{"compound": "cubic ordered Ta0.5Nb0.5W0.5Mo0.5", "space_group": "F-43m, no. 216", "method": "GGA-PBEsol", "average DOS within approximately ±0.4 eV of the Fermi level [states/eV per atom]": 0.696}
{"compound": "Ni3Si", "space_group": "Pm-3m", "system": "Fe substituting for Si, 1 in 8", "method": "GGA-PBEsol", "average DOS within approximately ±0.4 eV of the Fermi level [states/eV per atom]": 0.710, "spin polarisation of the electronic states near the Fermi level [%]": -12.68, "M_tot per cell [Bohr magnetons]": 6.209, "largest local magnetic moment (spin contribution) [Bohr magnetons]": 3.015}
{"compound": "rhombohedral B2 Pt3", "space_group": "R-3c, no. 167", "system": "N substitutional on B (N_B), 1 in 16", "method": "HSE06", "average DOS within approximately ±0.4 eV of the Fermi level [states/eV per atom]": 0.174}
{"compound": "tetragonal B1 Ir2 La1 Zn2", "space_group": "P4/mmm, no. 123", "system": "Y substitutional on La (Y_La), 1 in 4", "method": "GGA-PBEsol", "average DOS within approximately ±0.4 eV of the Fermi level [states/eV per atom]": 0.299}
{"compound": "Mo12Ir2PtAl", "space_group": "Pmm2", "system": "neutral H interstitial, 32-atom cell", "method": "GGA-PBEsol", "average DOS within approximately ±0.4 eV of the Fermi level [states/eV per atom]": 0.834}
{"compound": "hexagonal Au1 C2 Si1 Ta4", "space_group": "P-6m2, no. 187", "method": "r²SCAN", "average DOS within approximately ±0.4 eV of the Fermi level [states/eV per atom]": 0.396}
{"compound": "tetragonal In1 Pt12 Sn3", "space_group": "P4/mmm, no. 123", "method": "r²SCAN", "average DOS within approximately ±0.4 eV of the Fermi level [states/eV per atom]": 0.407}
{"compound": "tetragonal Ir1 Pt1 Zr4", "space_group": "P4/mcc, no. 124", "system": "neutral vacancy on the Ir sublattice (V_Ir), 24-atom cell", "method": "GGA-PBEsol", "remark": "doubtful: the average over energy may be far from the value at the Fermi level itself, and can even change the other way", "average DOS within approximately ±0.4 eV of the Fermi level [states/eV per atom]": 1.226}
{"compound": "L12 NbIr3", "method": "BEEF-vdW", "average DOS within approximately ±0.4 eV of the Fermi level [states/eV per atom]": 0.449}
{"compound": "orthorhombic Cu2 Se3 Si1", "space_group": "Imm2, no. 44", "system": "neutral interstitial Ar atom (Ar_i), 30-atom cell", "method": "MS0", "average DOS within approximately ±0.4 eV of the Fermi level [states/eV per atom]": 0.089}
{"compound": "cubic Fe1 Ta1", "space_group": "Pm-3m, no. 221", "system": "neutral vacancy on the Ta sublattice (V_Ta), 32-atom cell", "method": "r²SCAN", "average DOS within approximately ±0.4 eV of the Fermi level [states/eV per atom]": 0.734, "spin polarisation of the electronic states near the Fermi level [%]": 30.49, "M_tot per cell [Bohr magnetons]": 12.31, "largest local magnetic moment (spin contribution) [Bohr magnetons]": 1.541}
{"compound": "trigonal Ni1 P2 Si1", "space_group": "P3m1, no. 156", "system": "Ga substitutional on Si (Ga_Si), 1 in 9", "method": "r²SCAN", "average DOS within approximately ±0.4 eV of the Fermi level [states/eV per atom]": 0.367}
{"compound": "tetragonal Ga5 Ru1 U1", "space_group": "P4/mmm, no. 123", "method": "TM", "remark": "not the ground state", "average DOS within approximately ±0.4 eV of the Fermi level [states/eV per atom]": 0.796, "spin polarisation of the electronic states near the Fermi level [%]": 21.82, "largest local magnetic moment (spin contribution) [Bohr magnetons]": 1.698}
{"compound": "tetragonal La1 Pd4 Sn6", "space_group": "I-42m, no. 121", "method": "GGA-PBEsol", "average DOS within approximately ±0.4 eV of the Fermi level [states/eV per atom]": 0.516, "GH [GPa]": 19.37, "VRH-averaged elastic modulus E [GPa]": 54.36, "single-crystal elastic constant C11 [GPa]": 125.9, "single-crystal elastic constant C12 [GPa]": 69.23, "single-crystal elastic constant C13 [GPa]": 82.27}
{"compound": "orthorhombic Co1 Cr1 Hf1", "space_group": "Amm2, no. 38", "system": "neutral vacancy on the Cr sublattice (V_Cr) (next to 2 Co, 4 Cr and 6 Hf), 36-atom cell", "method": "r²SCAN", "average DOS within approximately ±0.4 eV of the Fermi level [states/eV per atom]": 1.054}
{"compound": "tetragonal Hf3 Mg1 Pd4", "space_group": "P4/mmm, no. 123", "method": "LDA", "average DOS within approximately ±0.4 eV of the Fermi level [states/eV per atom]": 0.835}
{"compound": "rhombohedral Au2 Sb2 Sn1", "space_group": "R-3m, no. 166", "system": "neutral vacancy on the Sn sublattice (V_Sn), 35-atom cell", "method": "HSE06", "average DOS within approximately ±0.4 eV of the Fermi level [states/eV per atom]": 0.401}
{"compound": "monoclinic ordered Si0.125Ge0.875", "space_group": "Cm, no. 8", "method": "GGA-PBEsol", "average DOS within approximately ±0.4 eV of the Fermi level [states/eV per atom]": 0.068, "alloy formation energy referenced to the P63/mmc phases of silicon and germanium [meV atom⁻¹]": 5.451}
{"compound": "hexagonal Ir6 Ta1 W1", "space_group": "P-6m2, no. 187", "method": "r²SCAN", "average DOS within approximately ±0.4 eV of the Fermi level [states/eV per atom]": 0.425}
{"compound": "trigonal ordered Hf0.8Zr0.2Se1.2Te0.8", "space_group": "P3m1, no. 156", "method": "GGA-PBEsol", "average DOS within approximately ±0.4 eV of the Fermi level [states/eV per atom]": 0.241}
{"compound": "tetragonal Mg2 Pd3 Y1", "space_group": "P4/mmm, no. 123", "system": "Ca substitutional on Y (Ca_Y), 1 in 4", "method": "GGA-PBEsol", "average DOS within approximately ±0.4 eV of the Fermi level [states/eV per atom]": 0.406}
{"compound": "tetragonal Ir5 Ru1 Si4 Ta2", "space_group": "I4/mmm, no. 139", "method": "HISS", "remark": "doubtful: the average over energy may be far from the value at the Fermi level itself, and can even change the other way", "average DOS within approximately ±0.4 eV of the Fermi level [states/eV per atom]": 0.205}
{"compound": "trigonal Al2 O9 Sr3 Ti1", "space_group": "P-3m1, no. 164", "system": "neutral vacancy on the Al sublattice (V_Al), 45-atom cell", "method": "HSE06", "average DOS within approximately ±0.4 eV of the Fermi level [states/eV per atom]": 0.494}
{"compound": "Mg2VRh5B2", "space_group": "P4/mbm", "system": "Ta substituting for V, 1 in 4", "method": "r2SCAN+rVV10", "average DOS within approximately ±0.4 eV of the Fermi level [states/eV per atom]": 0.324, "spin polarisation of the electronic states near the Fermi level [%]": 31.93, "M_tot per cell [Bohr magnetons]": 2.274, "largest local magnetic moment (spin contribution) [Bohr magnetons]": 1.013}